Calculated properties

According to HSE06 hybrid DFT, B2 P1 Sb1 in No. 26 has a theoretical density of 5.020 g/cc, an average nearest-neighbor distance of 2.032 Å, an a-axis lattice constant of 3.411 Å, a b of 5.962 Å, a c of 5.671 Å and a mean bond length between the B site and its 4 nearest neighbours of 2.114 Å.
At the vdW-DF level, C5H5BO4 in P21/c (-1.2% biaxial strain in the (001) plane) shows a hole eff. mass (directional harmonic avg.) of 2.486 m_e.